Calculated properties

| compound | space group | functional | result |
|---|---|---|---|
| RhFe₃ | Fm-3m | DFT-PBEsol | lowest principal resistivity ρ_min at 300 K (phonon scattering only) 7.36 uOhm cm; mean spin polarisation of the phonon-limited current 74 %; abs(mean current spin polarization), e–ph scattering only 74 %; phonon-limited current spin polarization P, maximized over direction 74 % |
| Ni₃Sb | P6₃/mmc | DFT-PBEsol | lowest principal resistivity ρ_min at 300 K (phonon scattering only) 10.36 uOhm cm; ρ_max/ρ_min over crystal directions 2.48; phonon contribution to the electrical resistivity at 77 K (Ziman formula) 2.69 uOhm cm; temperature coefficient of the phonon-limited resistivity at 300 K 0.36 % per K; Drude transport lifetime τtr at T = 300 K 14.9 fs; plasma frequency (PBEsol) 4.37 eV |
| BaAl2H2 | P-3m1 | DFT-PBEsol | lowest principal resistivity ρ_min at 300 K (phonon scattering only) 24.39 uOhm cm; ρ_max/ρ_min over crystal directions 1.32; phonon contribution to the electrical resistivity at 77 K (Ziman formula) 3.44 uOhm cm; temperature coefficient of the phonon-limited resistivity at 300 K 0.40 % per K; Drude transport lifetime τtr at T = 300 K 65.1 fs; plasma frequency (PBEsol) 1.68 eV |
| L12 HfAl3 | Pm-3m | DFT-PBEsol | lowest principal resistivity ρ_min at 300 K (phonon scattering only) 7.72 uOhm cm; ρ_max/ρ_min over crystal directions 1.00; phonon contribution to the electrical resistivity at 77 K (Ziman formula) 0.98 uOhm cm; temperature coefficient of the phonon-limited resistivity at 300 K 0.383 % per K; Drude transport lifetime τtr at T = 300 K 12.1 fs; plasma frequency (PBEsol) 7.24 eV |
| Sn₃AuBa | I4mm | DFT-PBEsol | lowest principal resistivity ρ_min at 300 K (phonon scattering only) 14.84 uOhm cm; ρ_max/ρ_min over crystal directions 5.30; phonon contribution to the electrical resistivity at 77 K (Ziman formula) 4.35 uOhm cm; temperature coefficient of the phonon-limited resistivity at 300 K 0.34 % per K; Drude transport lifetime τtr at T = 300 K 12.3 fs; plasma frequency (PBEsol) 4.43 eV |
| RhPdO₂ | R-3m | DFT-PBEsol | lowest principal resistivity ρ_min at 300 K (phonon scattering only) 7.00 uOhm cm; ρ_max/ρ_min over crystal directions 114.29; phonon contribution to the electrical resistivity at 77 K (Ziman formula) 1.91 uOhm cm; temperature coefficient of the phonon-limited resistivity at 300 K 0.36 % per K; Drude transport lifetime τtr at T = 300 K 43.0 fs; plasma frequency (PBEsol) 3.30 eV |
| Co₂HfSi₂ | I4/mmm | DFT (r2SCAN) | lowest principal resistivity ρ_min at 300 K (phonon scattering only) 7.59 uOhm cm; ρ_max/ρ_min over crystal directions 2.41; electrical resistivity due to phonon scattering at 77 K, calculated with Ziman's formula and the r2SCAN functional 1.72 uOhm cm; temperature coefficient of the phonon-limited resistivity at 300 K in r2SCAN 0.387 % per K; Drude relaxation time at 300 K (r2SCAN) 19.1 fs; ħω_p (r²SCAN) 4.53 eV |
| NiLi₂Si | F-43m | DFT-PBEsol | lowest principal resistivity ρ_min at 300 K (phonon scattering only) 7.36 uOhm cm; ρ_max/ρ_min over crystal directions 1.00; phonon contribution to the electrical resistivity at 77 K (Ziman formula) 0.78 uOhm cm; temperature coefficient of the phonon-limited resistivity at 300 K 0.40 % per K; Drude transport lifetime τtr at T = 300 K 13.6 fs; plasma frequency (PBEsol) 6.99 eV |
| Sn₄Co₄Pa₃Th | I-42m | DFT-PBEsol | lowest principal resistivity ρ_min at 300 K (phonon scattering only) 184.25 uOhm cm; ρ_max/ρ_min over crystal directions 1.10; phonon contribution to the electrical resistivity at 77 K (Ziman formula) 41.33 uOhm cm; temperature coefficient of the phonon-limited resistivity at 300 K 0.342 % per K; Drude transport lifetime τtr at T = 300 K 7.1 fs; plasma frequency (PBEsol) 1.90 eV |
| Ti₂ScN₂ | Immm | DFT (r2SCAN) | lowest principal resistivity ρ_min at 300 K (phonon scattering only) 23.51 uOhm cm |
| CuPt₂Li | Pmm2 | DFT (r2SCAN) | lowest principal resistivity ρ_min at 300 K (phonon scattering only) 3.96 uOhm cm; ρ_max/ρ_min over crystal directions 3.18; electrical resistivity due to phonon scattering at 77 K, calculated with Ziman's formula and the r2SCAN functional 0.94 uOhm cm; temperature coefficient of the phonon-limited resistivity at 300 K in r2SCAN 0.36 % per K; Drude relaxation time at 300 K (r2SCAN) 20.6 fs; ħω_p (r²SCAN) 6.56 eV |
| Be₄CuSc | Cmmm | DFT-PBEsol | lowest principal resistivity ρ_min at 300 K (phonon scattering only) 10.52 uOhm cm; ρ_max/ρ_min over crystal directions 1.31; phonon contribution to the electrical resistivity at 77 K (Ziman formula) 0.90 uOhm cm; temperature coefficient of the phonon-limited resistivity at 300 K 0.46 % per K; Drude transport lifetime τtr at T = 300 K 14.3 fs; plasma frequency (PBEsol) 5.38 eV |
| PdLi₂Na₂H₄ | I4/mmm | DFT (r2SCAN) | lowest principal resistivity ρ_min at 300 K (phonon scattering only) 21.60 uOhm cm; ρ_max/ρ_min over crystal directions 456.35; electrical resistivity due to phonon scattering at 77 K, calculated with Ziman's formula and the r2SCAN functional 3.44 uOhm cm; temperature coefficient of the phonon-limited resistivity at 300 K in r2SCAN 0.494 % per K; Drude relaxation time at 300 K (r2SCAN) 33.3 fs; ħω_p (r²SCAN) 2.13 eV |
| Al₂Be₂Y | I4/mmm | DFT-PBEsol | lowest principal resistivity ρ_min at 300 K (phonon scattering only) 8.08 uOhm cm; ρ_max/ρ_min over crystal directions 2.04; phonon contribution to the electrical resistivity at 77 K (Ziman formula) 0.76 uOhm cm; temperature coefficient of the phonon-limited resistivity at 300 K 0.444 % per K; Drude transport lifetime τtr at T = 300 K 21.1 fs; plasma frequency (PBEsol) 4.89 eV |
| Th2AgSi3 | P-6m2 | DFT-PBEsol | lowest principal resistivity ρ_min at 300 K (phonon scattering only) 11.35 uOhm cm; ρ_max/ρ_min over crystal directions 5.24; phonon contribution to the electrical resistivity at 77 K (Ziman formula) 1.99 uOhm cm; temperature coefficient of the phonon-limited resistivity at 300 K 0.39 % per K; Drude transport lifetime τtr at T = 300 K 19.0 fs; plasma frequency (PBEsol) 4.07 eV |
| Hf3ZnC2 | P-3m1 | DFT-PBEsol | lowest principal resistivity ρ_min at 300 K (phonon scattering only) 18.73 uOhm cm; ρ_max/ρ_min over crystal directions 1.78; phonon contribution to the electrical resistivity at 77 K (Ziman formula) 3.50 uOhm cm; temperature coefficient of the phonon-limited resistivity at 300 K 0.39 % per K; Drude transport lifetime τtr at T = 300 K 16.8 fs; plasma frequency (PBEsol) 3.65 eV |
| TiNbAu | P4/nmm | DFT-PBEsol | lowest principal resistivity ρ_min at 300 K (phonon scattering only) 21.12 uOhm cm; ρ_max/ρ_min over crystal directions 1.97; phonon contribution to the electrical resistivity at 77 K (Ziman formula) 3.69 uOhm cm; temperature coefficient of the phonon-limited resistivity at 300 K 0.37 % per K; Drude transport lifetime τtr at T = 300 K 8.5 fs; plasma frequency (PBEsol) 4.78 eV |
| InPtNiSb | P3m1 | DFT (r2SCAN) | lowest principal resistivity ρ_min at 300 K (phonon scattering only) 7.50 uOhm cm |
| PdCa₂ | I4/mmm | DFT (r2SCAN) | lowest principal resistivity ρ_min at 300 K (phonon scattering only) 7.51 uOhm cm; ρ_max/ρ_min over crystal directions 1.36; electrical resistivity due to phonon scattering at 77 K, calculated with Ziman's formula and the r2SCAN functional 1.84 uOhm cm; temperature coefficient of the phonon-limited resistivity at 300 K in r2SCAN 0.347 % per K; Drude relaxation time at 300 K (r2SCAN) 30.6 fs; ħω_p (r²SCAN) 4.19 eV |
| Ti₄Mg₂C₃O₃ | P-3m1 | DFT (r2SCAN) | lowest principal resistivity ρ_min at 300 K (phonon scattering only) 19.99 uOhm cm; ρ_max/ρ_min over crystal directions 923.76; electrical resistivity due to phonon scattering at 77 K, calculated with Ziman's formula and the r2SCAN functional 1.52 uOhm cm; temperature coefficient of the phonon-limited resistivity at 300 K in r2SCAN 0.49 % per K; Drude relaxation time at 300 K (r2SCAN) 17.9 fs; ħω_p (r²SCAN) 3.02 eV |
| La₄P₃Se | Pm-3m | DFT-PBEsol | lowest principal resistivity ρ_min at 300 K (phonon scattering only) 25.86 uOhm cm; ρ_max/ρ_min over crystal directions 1.00; phonon contribution to the electrical resistivity at 77 K (Ziman formula) 3.46 uOhm cm; temperature coefficient of the phonon-limited resistivity at 300 K 0.372 % per K; Drude transport lifetime τtr at T = 300 K 18.5 fs; plasma frequency (PBEsol) 3.19 eV |
| BiLaLiSb | P4/nmm | DFT (r2SCAN) | lowest principal resistivity ρ_min at 300 K (phonon scattering only) 25.60 uOhm cm; ρ_max/ρ_min over crystal directions 28.01; electrical resistivity due to phonon scattering at 77 K, calculated with Ziman's formula and the r2SCAN functional 8.18 uOhm cm; temperature coefficient of the phonon-limited resistivity at 300 K in r2SCAN 0.34 % per K; Drude relaxation time at 300 K (r2SCAN) 10.5 fs; ħω_p (r²SCAN) 3.52 eV |
| Sc2TcAg2 | I4/mmm | DFT-PBEsol | lowest principal resistivity ρ_min at 300 K (phonon scattering only) 11.64 uOhm cm; ρ_max/ρ_min over crystal directions 3.97; phonon contribution to the electrical resistivity at 77 K (Ziman formula) 3.75 uOhm cm; temperature coefficient of the phonon-limited resistivity at 300 K 0.36 % per K; Drude transport lifetime τtr at T = 300 K 11.3 fs; plasma frequency (PBEsol) 4.32 eV |
| Zr₂CS | R-3m | DFT-PBEsol | lowest principal resistivity ρ_min at 300 K (phonon scattering only) 21.58 uOhm cm; ρ_max/ρ_min over crystal directions 4.89; phonon contribution to the electrical resistivity at 77 K (Ziman formula) 3.02 uOhm cm; temperature coefficient of the phonon-limited resistivity at 300 K 0.41 % per K; Drude transport lifetime τtr at T = 300 K 11.7 fs; plasma frequency (PBEsol) 3.78 eV |
| Re₃H | P6₃22 | DFT (r2SCAN) | lowest principal resistivity ρ_min at 300 K (phonon scattering only) 15.78 uOhm cm |
| TlPd | P6/mmm | DFT (r2SCAN) | lowest principal resistivity ρ_min at 300 K (phonon scattering only) 8.24 uOhm cm; ρ_max/ρ_min over crystal directions 5.52; electrical resistivity due to phonon scattering at 77 K, calculated with Ziman's formula and the r2SCAN functional 3.98 uOhm cm; temperature coefficient of the phonon-limited resistivity at 300 K in r2SCAN 0.34 % per K; Drude relaxation time at 300 K (r2SCAN) 9.7 fs; ħω_p (r²SCAN) 5.27 eV |
| GaRuTcW | F-43m | DFT-PBEsol | lowest principal resistivity ρ_min at 300 K (phonon scattering only) 20.77 uOhm cm; ρ_max/ρ_min over crystal directions 1.00; phonon contribution to the electrical resistivity at 77 K (Ziman formula) 2.96 uOhm cm; temperature coefficient of the phonon-limited resistivity at 300 K 0.37 % per K; Drude transport lifetime τtr at T = 300 K 21.1 fs; plasma frequency (PBEsol) 3.34 eV |
| HfNbMo4 | P4/mmm | DFT (r2SCAN) | lowest principal resistivity ρ_min at 300 K (phonon scattering only) 5.31 uOhm cm; ρ_max/ρ_min over crystal directions 2.21; electrical resistivity due to phonon scattering at 77 K, calculated with Ziman's formula and the r2SCAN functional 0.83 uOhm cm; temperature coefficient of the phonon-limited resistivity at 300 K in r2SCAN 0.373 % per K; Drude relaxation time at 300 K (r2SCAN) 18.9 fs; ħω_p (r²SCAN) 6.31 eV |
| LaSi | Cmcm | DFT-PBEsol | lowest principal resistivity ρ_min at 300 K (phonon scattering only) 29.67 uOhm cm; ρ_max/ρ_min over crystal directions 1.77; phonon contribution to the electrical resistivity at 77 K (Ziman formula) 6.79 uOhm cm; temperature coefficient of the phonon-limited resistivity at 300 K 0.36 % per K; Drude transport lifetime τtr at T = 300 K 10.3 fs; plasma frequency (PBEsol) 3.44 eV |
| CuSe | P6₃mc | DFT-PBEsol | lowest principal resistivity ρ_min at 300 K (phonon scattering only) 23.61 uOhm cm; ρ_max/ρ_min over crystal directions 1.09; phonon contribution to the electrical resistivity at 77 K (Ziman formula) 4.87 uOhm cm; temperature coefficient of the phonon-limited resistivity at 300 K 0.35 % per K; Drude transport lifetime τtr at T = 300 K 7.9 fs; plasma frequency (PBEsol) 5.07 eV |
| LaNiAl4 | Cmcm | DFT (r2SCAN) | lowest principal resistivity ρ_min at 300 K (phonon scattering only) 15.80 uOhm cm; ρ_max/ρ_min over crystal directions 2.62; electrical resistivity due to phonon scattering at 77 K, calculated with Ziman's formula and the r2SCAN functional 3.43 uOhm cm; temperature coefficient of the phonon-limited resistivity at 300 K in r2SCAN 0.373 % per K; Drude relaxation time at 300 K (r2SCAN) 12.1 fs; ħω_p (r²SCAN) 4.06 eV |
| Ni3Cd2S2 | R-3m | DFT-PBEsol | lowest principal resistivity ρ_min at 300 K (phonon scattering only) 12.40 uOhm cm; ρ_max/ρ_min over crystal directions 2.95; phonon contribution to the electrical resistivity at 77 K (Ziman formula) 2.58 uOhm cm; temperature coefficient of the phonon-limited resistivity at 300 K 0.37 % per K; Drude transport lifetime τtr at T = 300 K 22.0 fs; plasma frequency (PBEsol) 3.74 eV |